Compound & Symmetry & Case & Functional & Formation energy [eV] \\
\hline
BaCo2Ga9 & P6/mmm, #191 & neutral N_i center, 24-atom supercell, elemental reference states & DFT (r2SCAN) & 0.63 \\
ordered CaIn0.5Ga1.5Al2 & P-4m2, #115 & neutral Al_Ga center (4-fold site), 40-atom supercell, elemental reference states & PET-OMat-S (machine-learned potential) & 0.18 \\